Calculated properties

DFT-r2SCAN predicts that a Zn atom (bonded to 5 O; 2.60 Å from the defect) at an O vacancy holding two H (charge +2; as one H on metal and a hydroxyl; the missing O was bonded to 1 In and 2 Ga; nearest metals Ga at 1.9 Å, In at 2.1 Å, Ga at 2.5 Å, In at 3.1 Å and Ga at 3.5 Å) in non-crystalline In–Ga–Zn oxide with [In]:[Ga]:[Zn] = 2:3:1 (remark: not checked against measurements; a learned potential made the glass; without the cell's charged background, about 0.2 eV higher per unit of positive charge; with the core hole its sign may differ) has an initial-state contribution to the Zn 1s binding energy shift from the average over Zn atoms in the defect-free film of -0.12 eV and an initial-state chemical shift of the Zn 1s XPS binding energy from the same atom's defect-free value of 0.10 eV.
r2SCAN-D4/SMD//B3LYP-D4 predicts that HF-mediated Si–N bond cleavage in the Si(NHSiH$_{3}$)(NH$_{2}$)$_{2}$-NH$_{2}$ cluster model of SiN_x in water (associative attack at 1 molar etchant, with 3 more water molecules included explicitly) (remark: this method missed its lab check; ωB97M-V's Si-N barriers are far below those from measured etch rates) has a Gibbs energy of activation at 25 °C taken as the largest increase from the reactants or any preceding minimum on or off the reaction path of 22.4 kJ mol⁻¹ and a decadic logarithm of the Eyring–Polanyi rate per bond in s⁻¹ at 25 °C with etchant at 1 mol dm⁻³ of 8.9.
r2SCAN with semicore states gives an O atom (bonded to 1 In and 2 Ga at 1.83 to 2.16 Å) in non-crystalline In-Ga oxide of metal composition In:Ga = 2:1 (pristine, quenched model 7) (remark: such values missed their lab check; a learned potential made the glass) an electric quadrupole coupling constant C_Q of the O-17 nucleus of 2.23 MHz.
LAK on r2SCAN geometries gives an H atom (of a hydroxyl; nearest O at 1.013 and 1.57 Å; its O has Ga at 1.83 Å (which has 4 O), Ga at 1.92 Å (5 O)) at interstitial H (charge +1; as a hydroxyl; nearest metals Zn at 2.5 Å, Ga at 2.5 Å, Ga at 2.5 Å, Ga at 2.6 Å and Zn at 2.8 Å) in non-crystalline Ga-Zn oxide of metal composition Ga:Zn = 1:1 (remark: such values missed their lab check, which had only other elements; a learned potential made the glass; includes a lasting rearrangement of the glass) a ²H quadrupolar coupling constant (C_Q) of 0.158 MHz and an asymmetry parameter η of the electric field gradient tensor of 0.17.
r2SCAN on HSE06 geometries predicts that F on O's site next to F on O's site in α-quartz GeO2 (space group P3121) (charge +1, spin 1/2, about C1 symmetry, nucleus: F with 1 Ge at 1.79 Å, part of the defect, 2.18 Å from the atom with the most spin) (remark: this charge is never the stable one; in a test radical the isotropic part was over 25% off the all-electron value) has an isotropic part of the fluorine-19 hyperfine coupling of 763 MHz and an axial component b of the fluorine-19 hyperfine interaction (A∥ = a$_{iso}$ + 2b) of 155 MHz.
G0W0@ωB97X-D3(BJ)//ωB97X-D3(BJ) predicts that gaseous InMe2Et (name: ethyldimethylindium) (remark: not checked against measurements) has a vertical ionization energy from occupied level 8 (counted from the HOMO, degenerate levels as one) of 19.7 eV, a vertical ionization energy from occupied level 9 (counted from the HOMO, degenerate levels as one) of 21.4 eV, a vertical ionization energy from occupied level 10 (counted from the HOMO, degenerate levels as one) of 23.2 eV, a vertical ionization energy from occupied level 11 (counted from the HOMO, degenerate levels as one) of 23.7 eV, a vertical ionization energy from occupied level 12 (counted from the HOMO, degenerate levels as one) of 23.8 eV and a vertical ionization energy from occupied level 13 (counted from the HOMO, degenerate levels as one) of 24.0 eV.
rev-vdW-DF2 gives Ni(dmap)2 adsorbed on Al/Ni-terminated NiAl(110) precovered with 4.9 C2H5 per nm² (1.64 nm² cell, dmap: 1-dimethylamino-2-propoxide) a maximum C–C bond distance in the adsorbate of 1.53 Å, a Ni–O bond distance in the adsorbate of 1.83 Å, a C–O bond distance in the adsorbate of 1.41 Å, a Ni–N bond distance in the adsorbate of 1.94 Å and a longest C-N bond length in the adsorbate of 1.50 Å.
r2SCAN+rVV10 predicts that the band of the Si-O stretch of OH bonded to Si (mixed with the bend of OH bonded to Si; motion of the slab's own bonds; the higher in wavenumber of 2 such; 4 modes per cell) at the reacting site after the step O-H* + Si(nPr)(OMe)3 → O-Si(nPr)(OMe)2* + MeOH on Q³ α-cristobalite SiO$_{2}$(101) surface (4.9 SiOH nm⁻²) (supercell cross-section 1.6 nm²) (remark: such values missed their lab check in r2SCAN+rVV10; the product may have lower forms) has a mean harmonic wavenumber weighted by IR intensity of 967 1/cm.
HSE06 on r2SCAN+rVV10 geometries predicts that wurtzite-type AlN with calcium substituted on 8.33% and zirconium on 8.33% of the cation sites (biaxially strained (+1%) (0001) film, single Al$_{40}$Ca$_{4}$Zr$_{4}$N$_{48}$ SQS, coherent polarization reversal through the layered hexagonal phase) (remark: not checked against measurements) has a transition-state energy for polarization switching, relative to the initial polar state of 293.6 meV per formula unit.
DFT-r2SCAN predicts that rhombohedral LiNbO$_{3}$ (lithium niobium oxide) (space group #161) (LiNbO$_{3}$ structure, (11$\bar{2}$0) biaxial tension, equal in-plane strains, zero out-of-plane normal stress) (remark: past the first instability in r2SCAN) has a change in volume when biaxially strained by 8% of 12.4 %, a change in volume when biaxially strained by 10% of 15.8 %, a change in volume when biaxially strained by 12% of 18.6 %, a change in volume when biaxially strained by 13.3% of 20.4 %, a change in volume when biaxially strained by 14% of 21.4 % and a change in volume when biaxially strained by 15% of 22.7 %.
DFT-HSE06 gives O interstitial near the o-Hf$_{0.5}$Zr$_{0.5}$O$_{2}$(100)/a-SiO$_{2}$ interface (1.0 Å from interface 2 in a-SiO$_{2}$, bonded to 1 O for q = +2 and to 1 Hf + 1 Si for q = -2) (remark: one site in one model; a metastable level; includes a wider rearrangement of the stack; the defect moves or rebonds away from this site; its depth differs with its charge; this method missed its lab check; includes rebonding) a frozen-geometry +1 → +2 transition level above the valence-band top of orthorhombic Hf$_{0.5}$Zr$_{0.5}$O$_{2}$ of -0.04 eV, a reorganisation energy released in charge state +2 after vertical charge transition from +1 of 2.54 eV and a mass-weighted structural difference between the equilibrium geometries in charge states +2 and +1 of 12.4 amu^½ Å.
rev-vdW-DF2 gives the band of the Si-H stretch of SiH bonded to three Ru (one mode per cell) at the reacting site before the step SiH2* → SiH* + H* (earlier: SiH4 dissociates at its bond to H, then the fragment gives H to the face) on bare Ru(0001) surface (supercell cross-section 1.0 nm²) (remark: one H had left the Si atom beforehand, which the equation doesn't show) a bond length averaged over the stretching bonds of 1.503 Å.